collision-limit rate theory on ωB97M-V//ωB97X-D3(BJ) predicts that the homogeneous gas-phase protolytic reaction between NbH<sub>3</sub>Cl<sub>2</sub> and H<sub>2</sub> producing NbH<sub>4</sub>Cl and HCl (remark: this method missed its lab check on rates; no saddle was found, and the real rate may be far lower) has a log10 of an upper bound on the rate constant in cm³ molecule⁻¹ s⁻¹ (100 °C, high-pressure limit) of -35.0, a log10 of an upper bound on the rate constant in cm³ molecule⁻¹ s⁻¹ (200 °C, high-pressure limit) of -29.1, a log10 of an upper bound on the rate constant in cm³ molecule⁻¹ s⁻¹ (300 °C, high-pressure limit) of -25.4 and a log10 of an upper bound on the rate constant in cm³ molecule⁻¹ s⁻¹ (400 °C, high-pressure limit) of -22.7.

r2SCAN+rVV10 predicts that the band of the symmetric N-C stretch of CH3 bonded to N (2 modes per cell) at the reacting site after the step O-Mo(NMe2)3* → O-MoH(NMe2)2* + MeN=CH2 (earlier: Mo(NMe2)4 binds at O-H and loses NMe2 as HNMe2) on α-cristobalite SiO2(101) with 4.9 single silanols per nm² (1.6 nm² cell) (remark: not checked against measurements; the product may have lower forms) has an infrared intensity (per cell, field normal to the surface) of 85 km/mol.

harmonic transition-state theory on rev-vdW-DF2 predicts that the reaction Co(CH2CHCH2)(CO)3* → Co(CO)3* + CH2CHCH2* on Si-terminated CoSi2(111) precovered with 16.1 Si per nm² (1.49 nm² cell) (remark: this method missed its lab check on clean surfaces' barriers; may be too fast, as any rise to the separated fragments isn't counted) has a log10 of the forward rate constant in s⁻¹ (200 °C) of 1.0, a log10 of the forward rate constant in s⁻¹ (300 °C) of 3.2, a log10 of the forward rate constant in s⁻¹ (400 °C) of 4.7 and a log10 of the reaction probability per collision from the gas (300 °C) of -7.0.

HSE06 predicts that a Cl-on-O substitution adjacent to a vacancy on the O sublattice in HfSiO<sub>4</sub> (I4<sub>1</sub>/amd) (in the lowest-energy configuration along its migration path) (remark: not checked against measurements) has a lowest principal value of the elastic dipole (positive if it expands the crystal) (charge +1, Fermi level at the valence band top) of -2.6 eV, a middle principal value of the elastic dipole (positive if it expands the crystal) (charge +1, Fermi level at the valence band top) of 5.4 eV and a highest principal value of the elastic dipole (positive if it expands the crystal) (charge +1, Fermi level at the valence band top) of 22.5 eV.

r2SCAN gives an O atom (bonded to 4 In; to 3 In without the defect; 2.40 Å from the defect) at an O vacancy (charge +2; the missing O was bonded to 3 In; nearest metals In at 2.0 Å, In at 2.1 Å, In at 2.2 Å, In at 3.4 Å and In at 3.6 Å) in amorphous In<sub>2</sub>O<sub>3</sub> (remark: not checked against measurements; a learned potential made the glass; without the cell's charged background, about 0.2 eV higher per unit of positive charge; with the core hole its sign may differ) an initial-state O 1s binding-energy shift (relative to its element's mean in the defect-free film) of 0.17 eV and an initial-state O 1s binding-energy shift (relative to the same atom without the defect) of 0.40 eV.

PBEsol predicts that Sr,Nb-codoped polar orthorhombic HfO<sub>2</sub> (Pca2₁) with 6.25% Sr and 12.5% Nb on the cation sites (stress-free cell, one SQS of composition Hf<sub>26</sub>Nb<sub>4</sub>Sr<sub>2</sub>O<sub>64</sub>, uniform +P to -P reversal, polar ↔ spacer layers) (remark: not checked against measurements) has a switching barrier of 53.5 meV per formula unit, an energy of the reversed state relative to the start, with the dopants left in place of 5.0 meV per formula unit and a spontaneous polarization (half the charge switched along c) of 51.5 μC/cm².

r2SCAN+rVV10 gives one Re atom on a free-standing trigonal-prismatic (1H) WSe<sub>2</sub> monolayer missing two adjacent Se atoms from its upper face (at its adsorption site for approach from above, sheet supercell of 79 atoms) a highest filled level relative to the vacuum (on the atom's side) of -4.93 eV and a lowest empty level relative to the vacuum (on the atom's side) of -4.20 eV.

r2SCAN+rVV10//rev-vdW-DF2 predicts that NH3 adsorbed on Ru(0001) precovered with 1.3 hfac per nm² (1.59 nm² cell, hfac: hexafluoroacetylacetonate) (remark: the same calculation in rev-vdW-DF2 missed its lab check on clean surfaces) has an adsorption energy (negative if bound) of -1.76 eV.

HSE06 on r2SCAN geometries predicts that a Zn atom (bonded to 4 O at 1.96 to 2.05 Å) in indium zinc oxide (amorphous, 1 In per 2 Zn) (quenched sample no. 4, free of defects) (remark: such values missed their lab check; a learned potential made the glass) has a quadrupole coupling C_Q of ⁶⁷Zn of 17.3 MHz.

HSE06 predicts that a B-on-C substitution adjacent to a Ge-on-Si substitution in 4H-SiC (P6<sub>3</sub>mc) (4H polytype, charge +1, spin 1, on the hexagonal site of Si and the quasi-cubic site of C, about C1 symmetry, nucleus: C with 4 Si at 1.89 to 1.90 Å, 3.04 Å from the atom with the most spin) (remark: the ground state is unsure) has a principal ¹³C hyperfine value (smallest in size) of 0.83 MHz, a principal ¹³C hyperfine value (middle in size) of 2.72 MHz, a principal ¹³C hyperfine value (largest in size) of 18.8 MHz and a core-polarization part of the isotropic ¹³C hyperfine coupling of -7.34 MHz.

HSE06 gives interstitial Ni in CaF2 (Fm-3m) (in the lowest form on its migration path) (remark: a rival form or path lies close; the supercell may bias an open shell's anisotropy; not checked against measurements) a lowest principal value of the elastic dipole (positive if it expands the crystal) (charge +2, Fermi level at the valence band top) of 8.1 eV, a middle principal value of the elastic dipole (positive if it expands the crystal) (charge +2, Fermi level at the valence band top) of 8.1 eV and a highest principal value of the elastic dipole (positive if it expands the crystal) (charge +2, Fermi level at the valence band top) of 16.5 eV.

transition-state theory on r2SCAN+rVV10 gives the reaction SiF4(g) → SiF3* + F* (dissociative adsorption) at neighbouring atoms of two dimers in one row (bare Si and bare Si) on Si(001)-(2×1):H surface, apart from the reacting sites (slab model with a 2.36 nm² lateral cell) (remark: this method missed its lab check on barriers) a log10 of the rate of crossing the barrier in s⁻¹ (from the gas at 1 Torr, per free site, 400 °C) of 0.1, a log10 of the rate of crossing the barrier in s⁻¹ (from the gas at 1 Torr, per free site, 600 °C) of 0.7, a log10 of the rate of crossing the barrier in s⁻¹ (from the gas at 1 Torr, per free site, 800 °C) of 1.1, a log10 of the rate of crossing the barrier in s⁻¹ (from the gas at 1 Torr, per free site, 1000 °C) of 1.4, a log10 of the rate constant of crossing the barrier in s⁻¹ (from the adsorbed state, 400 °C) of 8.3 and a log10 of the rate constant of crossing the barrier in s⁻¹ (from the adsorbed state, 600 °C) of 9.1.

PBEsol on r2SCAN geometries gives dissolved Be in Cu (Fm-3m) (remark: the same calculation in r2SCAN missed its lab check on differences between solutes) an equilibrium activation energy of diffusion by vacancies, from its most stable site of 1.87 eV.

r2SCAN on HSE06 geometries gives a Hf-on-La substitution adjacent to a vacancy on the O sublattice in A-type La<sub>2</sub>O<sub>3</sub> (charge 0, spin 1/2, on the O site with 4 La at a mean 2.39 Å, about Cs symmetry, nucleus: La with 7 O at 2.36 to 2.70 Å, 3.76 Å from the atom with the most spin) (remark: this charge is never the stable one) a net spin on the atom (in its Voronoi cell) of 0.020 electrons.

r2SCAN+rVV10 gives Mo in an interstitial position in BiSbTe<sub>3</sub> (P2/m) (alloy with an ordered atomic arrangement) a distance from the Mo atom to its nearest neighbour, Te (charge +3) of 2.80 Å, a distance from the Mo atom to its nearest neighbour, Sb (charge +1) of 2.69 Å and a distance from the Mo atom to its nearest neighbour, Sb (charge 0) of 2.62 Å.

rev-vdW-DF2//r2SCAN+rVV10 predicts that the etch step (*N)(*O)2Si(OH) + H2O(g) + H2O(g) → (*N)(*O)Si(OH)2 + *OH + H2O(g) (H2O breaking the Si-O back bond, with a second H2O as the proton's relay) on amorphous Si2N2O with 1.7 NH2, 3.4 OH and 3.4 NH per nm² (at the Si that starts bonded to O at 1.62, O at 1.63, O at 1.63 and N at 1.71 Å, whose 1.63 Å bond breaks, 1.18 nm² cell) (remark: r2SCAN+rVV10 missed its lab check on barriers; a better way to the gas may need less; its edge-sharing tetrahedra may be unusually reactive; one patch of a glass that a learned potential made; one site of one small amorphous model; the surface is metastable, as it has a lower form) has an overall barrier (largest rise from any state to a later one, desorption included) of 1.58 eV.

r2SCAN+rVV10//rev-vdW-DF2 gives the reaction Pt(CH3)2(CO)2* → Pt(CH2)(CH3)(CO)2* + H* on Si-terminated PtSi(011) (axes b < a < c) precovered with 2.5 H per nm² (slab area 1.58 × 10⁻¹⁴ cm² per cell) (remark: the same calculation in rev-vdW-DF2 missed its lab check on clean surfaces' barriers; it may split as it lands) an activation barrier from the adsorbed reactant of 1.32 eV.

RPBE gives an O vacancy near the interface of amorphous La2O3 on amorphous SiO2 (1.2 Å into the amorphous SiO2 from interface 1, total charge 0, reaction: Si-Si + a free H atom → Si• + H-Si, or a bridge of H) (remark: one path at one site in one model; may include a change elsewhere in the stack; the start is hardly a minimum; not checked against measurements) an energy of the initial state relative to the neutral site alone and a free H atom of -0.03 eV.

r2SCAN on HSE06 geometries predicts that S on O's site next to a vacancy of Ga in beta-Ga2O3 (C2/m) (charge 0, spin 1/2, on the Ga site with 4 O at a mean 1.84 Å and the O site with 3 Ga at a mean 1.87 Å, about C1 symmetry, nucleus: Ga with 6 O at 1.95 to 2.13 Å, 3.43 Å from the atom with the most spin) (remark: a lower, rearranged state exists) has a quadrupole coupling eQVzz/h of ⁶⁹Ga of -17.6 MHz and a net spin on the atom (in its Voronoi cell) of -0.002 electrons.

rev-vdW-DF2 predicts that the reaction AlI* → Al* + I* on Al/Cu-terminated θ-CuAl2(101) has a Al-I distance in the transition state (breaking bond) of 2.83 Å, a magnitude of the transition state's imaginary frequency (rigid slab) of 26 cm-1, a net Bader charge on the adsorbate in the transition state of -0.11 e and a zero-point correction to the forward barrier of -0.01 eV.

PBEsol ΔSCF on HSE06 geometries predicts that a C atom (bonded to 3 Si at 1.77 to 1.79 Å; 2.1 Å from the defect's centre; 2.0 Å into the 4H-SiC from the interface) at a Si vacancy (charge -2; spin moment 2 μB; 3.8 Å into the 4H-SiC from the interface) in a stack of SiO2 on 4H-SiC(11-20) (remark: atoms' shifts narrowly missed their lab check; one small model of the interface; the mean of any spin-split line) has a core-level C 1s binding-energy shift (relative to the mean line inside the 4H-SiC without the defect) of -2.39 eV.

PBEsol gives polar o-Hf<sub>0.5</sub>Zr<sub>0.5</sub>O<sub>2</sub> with 12.5% of the cations replaced by Ce (uniform cation-plane-crossing switching path through Pbcm (oxygen crosses), (001) film, ε<sub>biax</sub> = -2%, one quasirandom Hf<sub>14</sub>Zr<sub>14</sub>Ce<sub>4</sub>O<sub>64</sub> cell) (remark: not checked against measurements) an energy of the reversed state relative to the start, with the dopants left in place of 0.1 meV per formula unit and a spontaneous polarization (half the charge switched along c) of 71.2 μC/cm².

HSE06 predicts that a Rh-on-Hf substitution in ordered Hf<sub>0.5</sub>Zr<sub>0.5</sub>O<sub>2</sub> (Pc) (total magnetic moment 1 μB for q = -4 and 0 μB for q = -5, metastable configuration at q = -4) (remark: it has rearranged away from the named sites; one charge is never the lowest (negative U); such barriers missed their lab check, and real ones can be far lower) has a classical capture barrier from the configuration-coordinate curves (electron capture at charge -4) of 0.01 eV and a Marcus capture barrier (electron capture at charge -4) of 0.01 eV.

PBEsol on r2SCAN geometries predicts that an extra Ir atom in hydrogenated amorphous silicon carbonitride (SiCN:H) with 21% H (mean over cells' lowest sites) (remark: not checked against measurements; the glass is a bond-switching model; the guest binds to a flaw of the glass in some cells; inside a band) has a transition level above valence band (+3/+1) of -0.29 eV.

ωB97X-D3(BJ) predicts that the homogeneous gas-phase protolytic reaction between SiHI<sub>2</sub>OCH<sub>3</sub> and CH<sub>3</sub>OH producing SiI<sub>2</sub>(OCH<sub>3</sub>)<sub>2</sub> and H<sub>2</sub> has a reaction entropy at 298 K and 1 bar of -54.8 J/(mol K) and a zero-point contribution to the reaction enthalpy of -18.0 kJ/mol.

r2SCAN gives a single Ga impurity atom in densified SiO<sub>2</sub> glass (charge state +2, averaged over the lowest-energy site in each cell) (remark: this method missed its lab check; the glass is a bond-switching model) a distance from Ga to its nearest atom of 1.89 Å.

rev-vdW-DF2 gives an ordered monolayer of the carboxylic acid C19H38O2 (R-COOH → RCOO* + ½ H2, R = octadecyl) on bare θ-TaN(0001), ending in Ta (molecular coverage 5.38 nm⁻², 2 per periodic cell) (remark: this kind of calculation missed its lab check; such changes were mostly too negative; a carboxylate has bent over, and binds through its carbon too) a change in work function on coating of -1.70 eV.

HSE06 gives a Hg-on-Si substitution in β-Si<sub>3</sub>N<sub>4</sub> (charge 0, spin 1, about Cs symmetry, nucleus: N with 3 Si at 1.72 to 1.73 Å, 4.79 Å from the atom with the most spin, mean of 2 alike) an isotropic ¹⁴N hyperfine coupling a of 2.36 MHz, an axial ¹⁴N hyperfine coupling b (A∥ = a + 2b) of 1.71 MHz, a quadrupole coupling eQVzz/h of ¹⁴N of -2.07 MHz, a field-gradient asymmetry η of 0.10, a net spin on the atom (in its Voronoi cell) of 0.059 electrons and a net s spin on the atom (in its PAW sphere) of 0.002 electrons.

HSE06 gives interstitial O near the interface of Al2O3 on Ga-terminated GaAs(001) (1.0 Å into the amorphous Al2O3 from interface 2, the lower cation-terminated (001) face of GaAs against Al2O3, bonded to 1 Al + 2 Ga at charge +2, bonded to 1 Al + 2 Ga at charge -2, Fermi level at the VBM of GaAs, against O2 molecules) (remark: one site in one model; the defect moves or rebonds away from this site; its depth differs with its charge; not checked against measurements) a formation energy (charge +2) of -1.86 eV.

DD-r2SCAN gives a Sc-on-Hf substitution adjacent to a W-on-Hf substitution in m-HfO<sub>2</sub> (energetically preferred configuration in each charge state) (remark: not checked against measurements) a transition level above valence band (+1/0) of 3.39 eV, a pressure coefficient of the transition level's height above the valence band (+1/0) of 14 meV/GPa and a pressure coefficient of the transition level's depth below the conduction band (+1/0) of -6 meV/GPa.

LAK on r2SCAN geometries gives an O atom (bonded to 2 Ga and 1 Zn; to 1 In and 2 Ga without the defect; 3.99 Å from the defect) at an O vacancy (charge 0; the missing O was bonded to 1 In and 2 Ga; nearest metals In at 1.2 Å, Ga at 1.6 Å, Ga at 3.2 Å, Ga at 3.3 Å and Ga at 3.4 Å) in amorphous In-Ga-Zn-O (In:Ga:Zn = 1:4:1) (remark: such values missed their lab check; a learned potential made the glass; includes a lasting rearrangement of the glass) a quadrupole coupling C_Q of ¹⁷O of -3.50 MHz.

HSE06 predicts that an O atom (bonded to 3 Hf at 2.04 to 2.18 Å; 2.2 Å from the defect's centre; 2.9 Å into the amorphous HfO2 from the SiO2/HfO2 interface nearest the channel's upper face) at an O vacancy (charge +2; 1.1 Å into the amorphous HfO2 from the SiO2/HfO2 interface nearest the channel's upper face) in a stack of HfO<sub>2</sub>/SiO<sub>2</sub> gate stack on Si(001) (remark: one small model of the interface; includes a wider rearrangement of the stack) has an intrinsic-atomic-orbital (IAO) charge of O (ground state) of -0.77 e.